Computed values

tetragonal TiFePd2 (space group No. 123) was studied in r2SCAN + spin-orbit coupling, where its Ti orbital moment for magnetization along the c axis equals -0.016 Bohr magnetons, its Fe orbital moment for magnetization along the c axis equals 0.056 Bohr magnetons and its orbital moment per Fe atom (M ∥ a) equals 0.051 Bohr magnetons.

O(i) in orthorhombic perovskite CaTiO3 was studied in r2SCAN with HSE06 band edges (remark: By its imaginary polar vibration the perfect crystal would distort at 0 K, and these numbers are for the undistorted form), where its zero-phonon line energy E_ZPL for capture of an electron by the defect with charge +1 equals 2.90 eV, its relaxation energy E_rel (electron capture, initial charge +1) equals 1.02 eV, its mean phonon energy Eph for capture of an electron by the +1 charge state equals 64 meV, its Huang–Rhys factor S (lower bound, electron capture, q = +1) equals 15.8, its classical barrier for electron capture by multiphonon emission at a center of charge +1 equals 0.87 eV and its photoluminescence peak energy for radiative recombination of a conduction-band electron with the defect in charge state +1 equals 1.89 eV.

monoclinic CuWO3F2 (space group No. 11) was studied in r2SCAN, where its rms vibrational amplitude of copper along a single axis at T = 298 K equals 0.092 angstrom, its rms vibrational amplitude of tungsten along a single axis at T = 298 K equals 0.065 angstrom, its rms vibrational amplitude of oxygen along a single axis at T = 298 K equals 0.111 angstrom and its rms vibrational amplitude of fluorine along a single axis at T = 298 K equals 0.105 angstrom.

trigonal KCr(SO4)2 (space group No. 147) (calculated at 300 K) was studied in r2SCAN+U, where its median mean free path Λ of thermal energy carriers equals 6.7 nm.

the InAlN (18.75% In)–InGaN (18.75% In) heterointerface on a (0001) GaN substrate was studied in HSE06 + spin-orbit coupling (remark: this method failed a lab check: barrier for holes), where its VBO (In0.1875Al0.8125N relative to In0.1875Ga0.8125N) equals -0.555 eV.

Within r2SCAN+rVV10, tetragonal MgZnSn2As4 (space group No. 82) is found to have a r.m.s. amplitude of thermal vibration of As along the c-axis at T = 298 K of 0.102 angstrom and an rms displacement of As perpendicular to c at 298 K of 0.102 angstrom.

Within r2SCAN, orthorhombic HgCdGeO4 (space group No. 63) is found to have a ηQ(Ge) of 0.29.

Within r2SCAN + spin-orbit coupling, hole transport in rhombohedral BaNb2O3(PO4)2 (space group No. 167) (remark: The holes are so heavy that they may hop rather than move in bands, which the calculation assumes) is found to have a Seebeck coefficient S at T = 300 K and doping concentration 1e+18 cm⁻³ of 720 μV K⁻¹, a Seebeck coefficient S at T = 300 K and doping concentration 1e+19 cm⁻³ of 522 μV K⁻¹, a Seebeck coefficient S at T = 300 K and doping concentration 1e+20 cm⁻³ of 330 μV K⁻¹ and a Seebeck coefficient S at T = 300 K and doping concentration 1e+21 cm⁻³ of 167 μV K⁻¹.